Dy2O3 in P-3m1
functional: r2SCAN
hole Fröhlich mass: 1.1 m_e
Frohlich mass (electron): 0.78 m_e

Ga4GeSb2Se in I-42m, No. 121
functional: r2SCAN
hole Fröhlich mass: 0.31 m_e
Frohlich mass (electron): 0.033 m_e

indium niobium oxide (InNbO4) in P2/c, No. 13
functional: r2SCAN
hole Fröhlich mass: 2.2 m_e
Frohlich mass (electron): 1.3 m_e

MgZn2N2 in P-3m1
functional: r2SCAN
hole Fröhlich mass: 0.90 m_e
Frohlich mass (electron): 0.11 m_e

Ga2TeS2 in I41md, No. 109
functional: r2SCAN
hole Fröhlich mass: 2.2 m_e
Frohlich mass (electron): 0.41 m_e

cubic CeO2
functional: r2SCAN
hole Fröhlich mass: 1.5 m_e
Frohlich mass (electron): 5.6 m_e

gallium aluminum nitride (Ga3AlN4) in Pm, No. 6
functional: r2SCAN
hole Fröhlich mass: 1.7 m_e
Frohlich mass (electron): 0.23 m_e

Ge3SiO8 in P3221, No. 154
functional: r2SCAN
hole Fröhlich mass: 21 m_e
Frohlich mass (electron): 0.47 m_e

wurtzite-derived CdGeN2
functional: r2SCAN
hole Fröhlich mass: 2.1 m_e
Frohlich mass (electron): 0.15 m_e

Ag2CdSiTeS3 in Cm, No. 8
functional: r2SCAN
hole Fröhlich mass: 0.93 m_e
Frohlich mass (electron): 0.19 m_e

2H-WS2
functional: r2SCAN
hole Fröhlich mass: 0.67 m_e
Frohlich mass (electron): 0.55 m_e

cadmium arsenide (CdAs2) in I4122, No. 98
functional: r2SCAN
hole Fröhlich mass: 0.22 m_e
Frohlich mass (electron): 0.26 m_e

Mg2FeH6 in Fm-3m
functional: r2SCAN
hole Fröhlich mass: 10 m_e
Frohlich mass (electron): 1.0 m_e

magnesium cadmium telluride (MgCd7Te8) in F-43m, No. 216
functional: r2SCAN
hole Fröhlich mass: 0.59 m_e
Frohlich mass (electron): 0.11 m_e

indium aluminum arsenide (In3AlAs4) in P-43m, No. 215
functional: r2SCAN
hole Fröhlich mass: 0.56 m_e
Frohlich mass (electron): 0.053 m_e

SrCu2O2 in I41/amd
functional: r2SCAN
hole Fröhlich mass: 1.4 m_e
Frohlich mass (electron): 0.33 m_e

hafnium titanium oxide (Hf3TiO8) in P-1, No. 2
functional: r2SCAN
hole Fröhlich mass: 3.3 m_e
Frohlich mass (electron): 10 m_e

strontium magnesium antimonide (Sr2MgSb2) in Cmc21, No. 36
functional: r2SCAN
hole Fröhlich mass: 0.60 m_e
Frohlich mass (electron): 0.37 m_e

arsenopyrite-type FeAsTe
functional: r2SCAN
hole Fröhlich mass: 1.2 m_e
Frohlich mass (electron): 2.3 m_e

mercury cadmium telluride (HgCd3Te4) in P-4m2, No. 115
functional: r2SCAN
hole Fröhlich mass: 0.42 m_e
Frohlich mass (electron): 0.063 m_e